Al(NMe2)3 adsorbed on amorphous Al2O3 with 7.2 OH per nm² (molecular adsorption, coverage 0.90 nm⁻²) was studied in r2SCAN+rVV10 in VASP (remark: not checked against measurements; one small patch, and a learned potential made the glass; counts from the monomer, though the vapour can be largely dimers; the surface is metastable, as it has a lower form; at best metastable, as a reacted form is lower in r2SCAN+rVV10; a bond of the surface opens), where its adsorption energy, negative when adsorption is favourable equals -2.46 eV.
Within PBE0-D3(BJ), the gas-phase reaction Al(CH3CH(CH3)O)(CH3)2 → Al(CH3)3 + CH3CHO is found to have a size of the transition state's single imaginary frequency of 242 cm-1, a d(C–C) at the saddle point for the bond being cleaved of 2.351 Å, a dTS(Al-O), breaking bond of 1.899 Å and an Al-C separation at the saddle point for the nascent bond of 2.082 Å.
Within RPBE//rev-vdW-DF2, the dissociation of adsorbed CH3C(O)CC(CH2)O into adsorbed CH3C(O)CC(CH)O and H on Ir(211) is found to have an activation barrier relative to the adsorbed reactant of 0.81 eV.
Within HISS, fluorine substituting for oxygen in amorphous InGaZnO4 (oxygen site, original nearest neighbors: Ga 1.89 Å, Zn 2.02 Å, In 2.18 Å) (remark: a learned potential made the glass; not checked against measurements; one site in one model) is found to have a transition level ε(+/−) measured down from the CBM of -1.01 eV.
The V_O–V_O center in monoclinic gallia (most stable geometry for each charge state) was studied in hybrid DFT (HSE06) (remark: not checked against measurements), where its formation energy relative to the unstrained crystal at -1.5% hydrostatic volume strain, defect charge 0 equals -94 meV, its formation energy relative to the unstrained crystal at +1.5% hydrostatic volume strain, defect charge 0 equals 71 meV, its E_form(ε_biax = -2%) − E_form(ε_biax = 0), (001) plane, q = 0 equals -374 meV, its E_form(ε_biax = +2%) − E_form(ε_biax = 0), (001) plane, q = 0 equals 291 meV, its ΔE^f (q = 0, σ ∥ [100], ε = -1%) equals 78 meV and its ΔE^f (q = 0, σ ∥ [100], ε = +1%) equals -91 meV.
Within transition-state theory on HSE06-D3(BJ)//r2SCAN+rVV10, the reaction MoF6 → MoF5* + F* at a full inhibitor layer of bis(dimethylamino)dimethylsilane (bound by SiMe2(NMe2)2 + H* → SiC4H12N* + C2H7N; 2.1 per nm²), less one molecule per cell, on amorphous SiO2 with 4.1 OH/nm² (supercell area 1.45 nm², p_gas = 10 Pa) (remark: not checked against measurements; a product has no bond to the surface, and might desorb; its electronic state is in doubt; one patch of a glass that a learned potential made; the product can fall back, so it assumes a further step that takes 1 s; the reference layer relaxed to a lower form; the slab has a lower form; with estimated vibrations) is found to have a log₁₀ of the net reaction rate per surface site (s⁻¹) at 250 °C, side reactions ignored of -14.6, a log₁₀ of the net reaction rate per surface site (s⁻¹) at 400 °C, side reactions ignored of -11.3 and a log₁₀ of the net reaction rate per surface site (s⁻¹) at 550 °C, side reactions ignored of -9.1.
The reaction Ru(tmm)(CO)3 → Ru(tmm)(CO)2* + CO (Ru(tmm)(CO)3 = tricarbonyl(trimethylenemethane)ruthenium) at a full inhibitor layer of pivalic acid (bound by tBuCOOH + NH2* → C5H9O2* + NH3; 3.4 per nm²), less one molecule per cell, on a-Si3N4 with 4.3 NH2/nm² and 4.3 NH/nm² (simulation cell cross-section 1.16 nm²) was studied in optB88-vdW//r2SCAN+rVV10 (remark: not checked against measurements; an unconfirmed saddle; its edge-sharing tetrahedra may be unusually reactive; one patch of a glass that a learned potential made; the slab has a lower form), where its ΔE‡ relative to the separated reactants equals 1.82 eV, its Ea from the adsorbed state equals 2.80 eV and its increase in TS energy caused by the inhibitor, relative to the uninhibited surface, each at its best site equals 1.12 eV.
The reaction Hf(CH3COO)* + CH3COOH(g) → Hf(CH3COO)2* + H* (on O) at a top Hf atom (originally bonded to 5 O) on bare a-HfO2 (1.19 nm^2 surface supercell) was studied in RPBE//r2SCAN+rVV10 (remark: not checked against measurements; a state may be metastable; one patch of a glass that a learned potential made), where its ligand-uptake reaction energy equals -0.58 eV.
Within r2SCAN+rVV10, a single Ru adatom on Co(0001) with Ga in a quarter of its top layer (remark: not checked against measurements; the added element's arrangement is assumed) is found to have a hopping barrier along the easiest diffusion direction of 0.654 eV and a surface exchange barrier of 1.235 eV.
Within RPBE//rev-vdW-DF2, the reaction Ni(CH2CHCH2)* → Ni* + CH2CHCH2* on Al/Ni-terminated NiAl(110) (remark: this method puts whole depositions too far uphill) is found to have a ΔrE for separately adsorbed species of 1.08 eV.
Within DFT (PBEsol), Co substituting for Mo at the (112)[1-10] symmetric tilt grain boundary in C11b MoSi2 (1.22 solute atoms per nm²) (remark: not checked against measurements) is found to have a segregation energy from the same sort of site in bulk MoSi2 (negative if bound) at the most stable site of -0.70 eV.
Within r2SCAN+rVV10//rev-vdW-DF2, SiBr3Cl adsorbed on Si-terminated Mo3Si(110) (remark: the same calculation in rev-vdW-DF2 missed its lab check) is found to have a surface binding energy of the adsorbate, Eb (negative if bound) of -0.66 eV and a formation energy ΔEf with respect to gaseous HCl, SiH4, HBr and H2 of -3.83 eV.
pseudomorphic nickel on face-centred cubic cobalt (111) was studied in r2SCAN+rVV10, where its lattice misfit of the film to the substrate, relative to the film's own fcc (111) (positive = film under tensile strain) equals 1.1 %.
The reaction MoCl5 → MoCl4* + Cl* at a full inhibitor layer of 1,3-diisopropylimidazol-2-ylidene (bound by IiPr → C9H15N2* + ½ H2; 1.3 per nm²) on bare W(110) surface (simulation cell cross-section 1.48 nm²) was studied in r2SCAN+rVV10 (remark: an unconfirmed saddle; the inhibitors move aside, over an unknown barrier), where its QTAIM charge of the reacting W atom at the transition state equals 0.25 e, its QTAIM charge of the reacting Mo atom at the transition state equals 0.94 e and its QTAIM charge of the reacting Cl atom at the transition state equals -0.63 e.
the first transition state in the aqueous cleavage of the Si-O bond of SiF2-O in the ring SiF2O(SiH2O)2 (a cluster model of strained SiO2) by HF (3 further explicit waters, etchant at 1 mol/L, associative path; at this point: Si-F forms and 2 H transfers) was studied in ωB97M-V/SMD//B3LYP-D4, where its WBI(Si–O_leaving) equals 0.71, its IAO atomic charge at the Si centre equals 2.02 e, its q_IAO(leaving O) equals -1.01 e and its Wiberg bond index of the forming Si–F bond equals 0.17.
Lu+Nb co-substituted ZrO2 with the tetragonal P42/nmc structure (cation-site fractions: 3.12% Lu, 3.12% Nb) (fully relaxed, single Zr30LuNbO64 SQS) was studied in DFT (r2SCAN) (remark: not checked against measurements), where its tr(ε∞)/3 equals 5.08.
Within ωB97M-V/C-PCM//B3LYP-D4 with no outer waters, the aqueous equilibrium [Cu(H2O)6]²⁺ + N2H4 ⇌ [Cu(N2H4)(H2O)5]²⁺ + H2O (ligand, in any protonation state: hydrazine) (remark: the same calculation in ωB97M-V/SMD missed its lab check) is found to have a log₁₀ K_bind (25 °C) of 8.5.
Within scalar-relativistic LDA, an isolated neutral Y–W atom pair (lowest-lying state found, unrestricted orbitals) (remark: unlike r2SCAN's) is found to have a Nα − Nβ at R = 1.8 Å of 3.
The B_Al–H_i center in wurtzite aluminium nitride (P63mc, No. 186) (charge -1, Cs symmetry, local vibrational mode: the 3rd highest of 5, a bend or wag of H across its bond to B) was studied in PBEsol at r2SCAN's lattice, where its harmonic vibrational frequency equals 1418 cm-1.
gaseous GaCl3(C2H4) (name: trichloro(ethylene)gallium) was studied in ωB97X-D3(BJ), where its q_Hirshfeld(Ga) equals 0.45 e, its Hirshfeld charge on each Cl atom equals -0.21 e and its total Hirshfeld charge of the C2H4 fragment equals 0.19 e.
Within r2SCAN-D4//ωB97X-D3(BJ), the gas-phase electron-impact dissociative ionization e + BH2(PH3) → BH(PH3)⁺ + H + 2e (remark: not checked against measurements) is found to have a 0 K thermochemical threshold energy of 11.28 eV.
Within PBE0-D3(BJ)/SMD//B3LYP-D4, the aqueous cleavage of the Ge-O bond of Ge(OH)2F-OGe(OH)3 (a cluster model of GeO2) by OH⁻ (3 further explicit waters, etchant at 1 mol/L, associative path) (remark: this method missed its lab check) is found to have a ΔG of the reactant complex vs. separated reactants (25 °C) of -36.3 kJ/mol, a Gibbs energy of activation for TS1 measured from the separated reactants (Ge-O formation and H transfer, 25 °C) of -14.7 kJ/mol, a ΔG(INT) vs. separated reactants (adduct, 25 °C) of -63.4 kJ/mol, a G_rel(TS2) at 25 °C (Ge–O bond rupture, isolated reactants = 0) of -12.9 kJ/mol and a G(product complex) − G(separated reactants) at 25 °C of -59.8 kJ/mol.
Within PBEsol on r2SCAN+rVV10 geometries, a Pca2_1 ZrO2 (010) slab in vacuum (6 cation layers) (c-axis polarization, 1 H2O added to each side of the slab, in-plane cell area 27 Å²) (remark: the same calculation in r2SCAN+rVV10 missed its lab check) is found to have an E_surf (mean of both faces, relative to the crystal and free H2O at 0 K) of 0.68 J/m2 and a mean H2O uptake energy per molecule, relative to the adsorbate-free film (negative if downhill) of -1.731 eV.
Within ωB97M-V//ωB97X-D3(BJ), gaseous S2F10 (name: disulfur decafluoride) is found to have an adiabatic ionization energy (AIE) of 11.21 eV and an adiabatic electron affinity of 3.29 eV.